Simulation summary

DFT (LDA) gives tellurium at the selenium position (Te$_{\mathrm{Se}}$) in Sb$_3$Se$_2$ (R$\bar{3}$m) (1 out of 14) an average DOS within approximately ±0.4 eV of the Fermi level of 0.513 states/eV per atom.